Calculated properties

At the CCSD(T)//ωB97X-D3(BJ) level, the gas-phase dissociation BMe2(OSiMe3) → BMe(OSiMe3) + CH3 (remark: not checked against measurements) shows a bond dissociation energy at 0 K of 4.30 eV.
According to CCSD(T)//ωB97X-D3(BJ), the loss of SH from MoCl5(SH) to give MoCl5 in the gas phase (remark: not checked against measurements; some of this molecule's thresholds have a large triples correction) has a bond dissociation energy at 0 K of 0.85 eV.
At the B2GP-PLYP-D3(BJ)//ωB97X-D3(BJ) level, the gas-phase dissociation BMe2(dmae) → BMe2 + dmae (dmae: 2-dimethylaminoethoxo) (remark: not checked against measurements) shows a bond dissociation energy at 0 K of 5.95 eV.
According to B2GP-PLYP-D3(BJ)//ωB97X-D3(BJ), gas-phase removal of the pyridine ligand from MoCl5(py) to give bare MoCl5 (py: pyridine) (remark: not checked against measurements) has a bond dissociation energy at 0 K of 1.24 eV.
According to ωB97M-V//ωB97X-D3(BJ), the gas-phase dissociation SnMe3(NiPr2) → SnMe2(NiPr2) + CH3 (remark: not checked against measurements) has a bond dissociation energy at 0 K of 2.85 eV.
According to ωB97M-V//ωB97X-D3(BJ), the gas-phase dissociation Ni(allyl)(hfac) → Ni(allyl) + hfac (hfac: hexafluoroacetylacetonato) (remark: not checked against measurements) has a bond dissociation energy at 0 K of 4.83 eV.
At the CCSD(T)//ωB97X-D3(BJ) level, the gas-phase dissociation SnMe3(O2CH) → SnMe2(O2CH) + CH3 (remark: not checked against measurements) shows a bond dissociation energy at 0 K of 3.02 eV.
According to r2SCAN-D4//ωB97X-D3(BJ), the gas-phase dissociation Zr(NHtBu)(OMe)3 → Zr(OMe)3 + NHtBu (remark: not checked against measurements) has a bond dissociation energy at 0 K of 3.77 eV.
At the B2GP-PLYP-D3(BJ)//ωB97X-D3(BJ) level, gas-phase Mg(OH)(N,N'-dimethylacetamidinato) → Mg(OH) + N,N'-dimethylacetamidinato (Me-amd: N,N'-dimethylacetamidinato) (remark: not checked against measurements) shows a bond dissociation energy at 0 K of 4.42 eV.
At the ωB97M-V//ωB97X-D3(BJ) level, InCl2–N(SiMe3)2 bond cleavage in gaseous InCl2[N(SiMe3)2], releasing N(SiMe3)2 (hmds: bis(trimethylsilyl)amido) (remark: not checked against measurements) shows a bond dissociation energy at 0 K of 3.36 eV.
At the CCSD(T)//ωB97X-D3(BJ) level, the gas-phase dissociation CoMe(CO)3 → CoMe(CO)2 + CO (remark: not checked against measurements; some of this molecule's thresholds have a large triples correction; a ground state's spin is unsure) shows a bond dissociation energy at 0 K of 1.63 eV.
At the PBE0-D3(BJ)//ωB97X-D3(BJ) level, the gas-phase dissociation La(NH2)(NMe2)2 → La(NH2)(NMe2) + NMe2 (remark: not checked against measurements) shows a bond dissociation energy at 0 K of 3.33 eV.
At the ωB97M-V//ωB97X-D3(BJ) level, the gas-phase dissociation As(SMe)3 → As(SMe)2 + SMe (remark: not checked against measurements) shows a bond dissociation energy at 0 K of 2.43 eV.
At the CCSD(T)//ωB97X-D3(BJ) level, the loss of O2CH from GeCl3(O2CH) to give GeCl3 in the gas phase (remark: not checked against measurements) shows a bond dissociation energy at 0 K of 4.05 eV.
At the r2SCAN-D4//ωB97X-D3(BJ) level, the gas-phase dissociation GaCl2(iPr-amd) → GaCl(iPr-amd) + Cl (iPr-amd: N,N'-diisopropylacetamidinato) (remark: not checked against measurements) shows a bond dissociation energy at 0 K of 4.49 eV.
At the r2SCAN-D4//ωB97X-D3(BJ) level, the gas-phase dissociation Fe(acac)3 → Fe(acac)2 + acac (acac: acetylacetonato) (remark: not checked against measurements) shows a bond dissociation energy at 0 K of 2.46 eV.